First-principles data

fluorite-type LaH$_2$, r2SCAN structure; LAK + Boltzmann transport with a constant mean free path (remark: the same calculation in r2SCAN missed its lab check); ordinary Hall coefficient R$_0$ in the weak-field limit at 295 K (negative for electron-like carriers) -0.128 ×10⁻¹⁰ m³/C
Chevrel-phase AgMo$_6$Se$_8$, r2SCAN structure; LAK + Boltzmann transport with a constant mean free path (remark: the same calculation in r2SCAN missed its lab check); ordinary low-field Hall coefficient R$_H$ for B ∥ a at 295 K (negative for electrons) -0.999 ×10⁻¹⁰ m³/C; low-field ordinary R$_H$ (295 K, H ∥ c) -5.04 ×10⁻¹⁰ m³/C; directional mean of the ordinary Hall coefficient for ω$_{cτ}$ ≪ 1 at 295 K (R$_H$ < 0 for electrons) -2.35 ×10⁻¹⁰ m³/C